Compound & Space group & Case & Functional & Result \\
\hline
BaAl$_{2}$O(BO$_{3}$)$_{2}$ & R32 & V$_{\mathrm{O}}$ defect, site 18f at 0.03 0.57 0.93 & r2SCAN with HSE06 band edges & unpaired electrons (charge +2) 0.00; unpaired electrons (charge 0) 0.00; unpaired electrons (charge -1) 1 \\
(101)-oriented GdCu$_{2}$Si$_{2}$ surface & I4/mmm & Cu-terminated, with Si beneath & DFT (r2SCAN) & work function 4.85 eV \\